First-principles data

When the Ru2ZnSn(110) surface in Fm-3m is calculated with DFT (r2SCAN) (remark: on (110), next to Ru), the activation barrier Ea for dissociative adsorption of H2O(g) calculated with the r2SCAN functional is 0.22 eV, the r2SCAN H2O* dissociation barrier is 0.68 eV, the r²SCAN transition state energy for dissociative chemisorption of H2O is 0.22 eV and the r2SCAN dissociative adsorption energy of H2O (adjacent fragments) is -0.38 eV. When Pd6Se in P4/mmm is calculated with DFT (r2SCAN), the ρ is 10.70 g/cm³, the energy relative to the most stable decomposition products is 25 meV per atom, the cohesion energy is 3.97 eV per atom and the total density of states (TDOS) at EF is 0.59 per eV per atom. We ran DFT (r2SCAN) on M-Nb2O5 and found that its net magnetic moment μ is 0.0 μB per atom. When the LiMgMnIn13GaAs16(10-1) surface in P1 is calculated with r2SCAN+rVV10, the surface formation energy is 0.7 J m-2. When the Mg3N6Te2(10-11) surface in R-3 is calculated with r2SCAN+rVV10, the surface formation energy is 1.0 J m-2. We ran DFT (r2SCAN) on Zr2GeSiTe2 in P-4m2 and found that its enthalpy of formation is -0.9 eV per atom. We ran DFT (r2SCAN) on W5Ge3 in I4/mcm and found that its relative area of the {001} form in the equilibrium morphology is 0.0 %. When Cd2SiS4 in Pnma is calculated with DFT (r2SCAN), the enthalpy of formation is -0.8 eV per atom.